Ag-Au compound Ag4Au3 (space group C2/m); r2SCAN; mean Bader basin volume (Ag) 16.7 Å³; mean Bader basin volume (Au) 19.2 Å³
Ba-Pd-Cu compound BaPdCu2 (space group R3m); r2SCAN; mean Bader basin volume (Ba) 29.2 Å³; mean Bader basin volume (Pd) 23.4 Å³; mean Bader basin volume (Cu) 18.1 Å³
K2Li2CeS4 (potassium lithium cerium sulfide) (space group C2/m); r2SCAN; mean Bader basin volume (K) 22.1 Å³; mean Bader basin volume (Li) 3.5 Å³; mean Bader basin volume (Ce) 18.5 Å³; mean Bader basin volume (S) 35.6 Å³
H6Si2O (space group P212121); r²SCAN+rVV10; mean Bader basin volume (H) 12.9 Å³; mean Bader basin volume (Si) 5.2 Å³; mean Bader basin volume (O) 17.9 Å³
YAg5 (space group C2/m); r2SCAN; mean Bader basin volume (Y) 15.1 Å³; mean Bader basin volume (Ag) 20.1 Å³
hilgardite-1A (Ca2B5O9Cl·H2O); r2SCAN; mean Bader basin volume (Ca) 12.5 Å³; mean Bader basin volume (H) 2.2 Å³; mean Bader basin volume (B) 1.3 Å³; mean Bader basin volume (O) 14.0 Å³; mean Bader basin volume (Cl) 29.8 Å³
Rb2CuPS4 (space group Fddd); r²SCAN+rVV10; mean Bader basin volume (Rb) 29.1 Å³; mean Bader basin volume (Cu) 14.9 Å³; mean Bader basin volume (P) 10.1 Å³; mean Bader basin volume (S) 31.7 Å³
Ba3S2 (barium sulfide) (space group R-3m); r²SCAN+rVV10; mean Bader basin volume (Ba) 38.8 Å³; mean Bader basin volume (S) 37.0 Å³
AgCrSe2 (silver chromium selenide) (space group R-3m); r2SCAN; mean Bader basin volume (Ag) 19.3 Å³; mean Bader basin volume (Cr) 10.9 Å³; mean Bader basin volume (Se) 24.7 Å³
Y-Pt-Ga compound YPtGa6 (space group P4/mmm); r2SCAN; mean Bader basin volume (Y) 17.5 Å³; mean Bader basin volume (Pt) 23.1 Å³; mean Bader basin volume (Ga) 17.7 Å³
CsPF6 (space group R-3m); r2SCAN; mean Bader basin volume (Cs) 36.2 Å³; mean Bader basin volume (P) 2.1 Å³; mean Bader basin volume (F) 15.4 Å³
Ta-Fe-Al compound TaFe9Al2 (space group P4/mmm); r2SCAN; mean Bader basin volume (Ta) 14.2 Å³; mean Bader basin volume (Fe) 13.3 Å³; mean Bader basin volume (Al) 7.1 Å³